DFT results

Calculations on monoclinic Na3NiPd2O6 (C2/m, monoclinic) with r2SCAN+U yield a nearest-neighbour Pd–O distance of 2.03 angstrom, a nearest-neighbour Ni–O distance of 2.07 angstrom and a nearest-neighbour Na–O distance of 2.32 angstrom.

With DFT (r2SCAN), we obtain for orthorhombic Ca2Pt5Be4 (Fmmm, orthorhombic) a Ca 3d partial density of states at the Fermi level per eV per Ca atom of 0.15 and a Pt 5d partial density of states at the Fermi level per eV per Pt atom of 0.13.